Computed values

Within SOGGA, trigonal Au2AgSn2 (P-3m1) is found to have a formation energy of -0.1 eV per atom.

Within DFT (PBEsol), hexagonal InGaAlN3 (P6_3mc) is found to have an elastic stiffness c13 of 95.62 GPa, an elastic stiffness c33 of 344.6 GPa, an elastic stiffness c44 of 67.93 GPa, an isotropic Poisson ratio (VRH) of 0.288, a Vickers hardness (empirical model) of 12.55 GPa and a polycrystalline P-wave velocity of 7.021 km/s.

Within r2SCAN meta-GGA, tetragonal PdSi2 (I4/mcm) is found to have a minimum optical phonon frequency ω_min at the Γ point (imaginary modes negative) of 67.11 cm^-1.

Within r2SCAN meta-GGA, cubic Pt7Pd (Fm-3m) (remark: without LO-TO splitting) is found to have a maximum zone-center phonon frequency (no LO-TO splitting) of 209 cm^-1.